First-principles data

Compound	System	Functional	Remark	Thermochemical threshold E_th(0 K) [eV]
gas-phase dissociative electron attachment e⁻ + Al(acac)3 → Al(acac)2⁻ + acac	acac: acetylacetonato	PBE0-D3(BJ)//ωB97X-D3(BJ)	not checked against measurements; a ground state's spin is unsure	3.17